Computed values

When Pd8CuAuIn6 in I4/mmm is calculated with SOGGA (remark: doubtful: it includes the strain energy of another functional's geometry), the formation energy from the elements is -0.44 eV/atom.
We ran r²SCAN on WGe2 in I4/mmm and found that its formation energy from the elements is 0.12 eV/atom.
We ran WC on LiSr2AgP2 in Amm2 (remark: doubtful: it includes the strain energy of another functional's geometry) and found that its formation energy from the elements is -0.90 eV/atom.
We ran SevenNet-0 (machine-learned potential) on CF2O3S2 in P3121 (remark: doubtful: it includes the strain energy of another functional's geometry) and found that its formation energy from the elements is -0.89 eV/atom.
When Sc3Ga in I4/mmm is calculated with PBEsol, the formation energy from the elements is -0.30 eV/atom.
When Pb4SnS2Se3 in R-3m is calculated with PBEsol, the formation energy from the elements is -0.52 eV/atom.
When Cu2Ge in P4/nmm is calculated with PBEsol, the formation energy from the elements is 0.02 eV/atom.
We ran r²SCAN on Rh4NiCu5 in P3m1 and found that its formation energy from the elements is 0.07 eV/atom.
When ordered V6GaSi0.5Ge0.5 in Fm-3 is calculated with PBEsol, the formation energy from the elements is -0.32 eV/atom.
When CdAl4Sb4S in R3m is calculated with SevenNet-0 (machine-learned potential), the formation energy from the elements is -0.30 eV/atom.
When ordered Cu2GeSe1.5S1.5 in Pmm2 (ordered Pmm2 structure with 56% unlike-atom pairs) is calculated with HSE06 (remark: doubtful: it includes the strain energy of another functional's geometry), the formation energy from the elements is -0.37 eV/atom.
When Ag5Pt5Sn2 in Pmmm is calculated with r²SCAN, the formation energy from the elements is -0.11 eV/atom.
When Mg3Ni3P4 in P-43m is calculated with LDA, the formation energy from the elements is -0.49 eV/atom.
When Au5In in P-62m is calculated with HSE06 (remark: doubtful: it includes the strain energy of another functional's geometry), the formation energy from the elements is -0.11 eV/atom.
We ran r²SCAN on NaBaPbNbO6 in F-43m and found that its formation energy from the elements is -2.34 eV/atom.
When CdPb4S3Se2 in I4/mmm is calculated with LDA, the formation energy from the elements is -0.61 eV/atom.